strontianite (SrCO3), missing oxygen atom, 8d site (0.09, 0.03, 0.82)
functional: r2SCAN with HSE06 band edges
double acceptor level (−/2−) above Ev: 5.81 eV
double acceptor level (−/2−) below Ec: 0.64 eV

dolomite-type MgSn(BO3)2, missing oxygen atom
functional: r2SCAN with HSE06 band edges
remark: further charges may be stable
transition level (2+/0) above Ev: 2.83 eV
transition level (2+/0) below Ec: 3.01 eV

sodalite-type Mg4P6N12S, terbium on the magnesium site
functional: HSE06
remark: 4f levels left out
donor level (+/0) above Ev: 5.28 eV
donor level (+/0) below Ec: 1.07 eV

columbite-type ZnV2O6, missing oxygen atom, 8d site (0.08, 0.12, 0.6)
functional: r2SCAN with HSE06 band edges
remark: further charges may be stable
double donor level (2+/+) above Ev: 2.67 eV
double donor level (2+/+) below Ec: 0.83 eV

Pb5Ti5O14 [P1], Cl on O's site, site 1a at 0.42 0.78 0.89
functional: HSE06
remark: further charges may be stable
donor level (+/0) above Ev: 0.59 eV
donor level (+/0) below Ec: 0.79 eV

CuNbO3 [P21/c], copper-on-niobium antisite
functional: r2SCAN with HSE06 band edges
remark: further charges may be stable
triple acceptor level (2−/3−) above Ev: 1.26 eV
triple acceptor level (2−/3−) below Ec: 0.56 eV
transition level (3−/4−) above Ev: 1.45 eV
transition level (3−/4−) below Ec: 0.37 eV

Ag2Zr(SeO3)2F2 [Cmce], missing fluorine atom, 8f lattice site located at 0, 0.15, 0.39
functional: r2SCAN with HSE06 band edges
transition level (+/−) above Ev: 2.48 eV
transition level (+/−) below Ec: 1.27 eV

CdBe2Se3 [Fdd2], missing cadmium atom
functional: r2SCAN with HSE06 band edges
remark: further charges may be stable
transition level (2+/0) above Ev: 0.30 eV
transition level (2+/0) below Ec: 3.04 eV
double acceptor level (−/2−) above Ev: 1.22 eV
double acceptor level (−/2−) below Ec: 2.12 eV

brannerite-type MgV2O6 [C2/m], Mg on V's site
functional: r2SCAN with HSE06 band edges
triple acceptor level (2−/3−) above Ev: 3.04 eV
triple acceptor level (2−/3−) below Ec: 1.12 eV

Ba2MgAs2 [Cmc21], praseodymium on the barium site, Wyckoff position 4a (0, 0.04, 0)
functional: HSE06
remark: 4f levels left out
donor level (+/0) above Ev: 1.44 eV
donor level (+/0) below Ec: 0.02 eV

chalcopyrite MgGeP2, aluminum on the germanium site
functional: r2SCAN with HSE06 band edges
acceptor level (0/−) above Ev: 0.05 eV
acceptor level (0/−) below Ec: 2.06 eV

C4H2Cl2N4O2 [C2/c], S on O's site, site 8f at 0.02 0.16 0.08
functional: DD-RSH-CAM
donor level (+/0) above Ev: 0.88 eV
donor level (+/0) below Ec: 4.36 eV

cotunnite-type CaF2, gadolinium on the calcium site
functional: HSE06
remark: 4f levels left out
donor level (+/0) above Ev: 9.32 eV
donor level (+/0) below Ec: 0.70 eV
acceptor level (0/−) above Ev: 9.52 eV
acceptor level (0/−) below Ec: 0.50 eV
double acceptor level (−/2−) above Ev: 9.94 eV
double acceptor level (−/2−) below Ec: 0.08 eV

SrAu2S2 [I41/amd], interstitial H
functional: r2SCAN+rVV10 with HSE06 band edges
transition level (+/−) above Ev: 1.59 eV
transition level (+/−) below Ec: 0.83 eV

CsScMo2O8 [P-3m1], missing oxygen atom, 6i site at (0.17, 0.83, 0.35)
functional: HSE06
remark: further charges may be stable
double donor level (2+/+) above Ev: 2.92 eV
double donor level (2+/+) below Ec: 2.29 eV
donor level (+/0) above Ev: 4.32 eV
donor level (+/0) below Ec: 0.88 eV

ordered BaZr0.5Ti0.5O3 [Fm-3m], manganese on the zirconium site
functional: r2SCAN with HSE06 band edges
remark: further charges may be stable
triple donor level (3+/2+) above Ev: 0.78 eV
triple donor level (3+/2+) below Ec: 3.09 eV
transition level (2+/0) above Ev: 1.08 eV
transition level (2+/0) below Ec: 2.79 eV
acceptor level (0/−) above Ev: 2.29 eV
acceptor level (0/−) below Ec: 1.57 eV